Computed values

crystal  symmetry  method  long-time d-shell moment in the paramagnet (maximum over sites) [μ_B]  highest instantaneous on-site magnetic moment of the d electrons [μ_B]
CoMgRuTa  No. 216  PBEsol+DMFT  0.092  1.403
AgNi₂Te₃  No. 164  PBEsol+DMFT  0.057  1.012